Calculated properties

Al2Sc9Zr [No. 123], indium atom occupying an aluminum lattice site (In_{Al}), 1 in 4; GGA-PBEsol; density of states within about 0.4 eV of the Fermi energy 1.298 states/eV per atom
GeInPd5 [No. 123], neutral vacant germanium site (Vac_{Ge}), 28-atom cell; GGA-PBEsol; density of states within about 0.4 eV of the Fermi energy 0.560 states/eV per atom